melt-quenched amorphous InGaZnO4 (quench rate 270 K/ps), O atom (bonded to 2 Ga and 2 Zn; 3.72 Å from the defect) at an O vacancy (charge 0; the missing O was bonded to 2 In, 1 Ga and 1 Zn; nearest metals Ga at 1.5 Å, Zn at 2.2 Å, In at 2.3 Å, In at 2.8 Å and Ga at 3.3 Å)
functional: DFT-r2SCAN
remark: not checked against measurements; a learned potential made the glass; with the core hole its sign may differ
initial-state O 1s core-level shift (CLS) from the mean O binding energy in the defect-free film: 0.30 eV
defect-induced initial-state shift in the O 1s binding energy of the same atom: -0.09 eV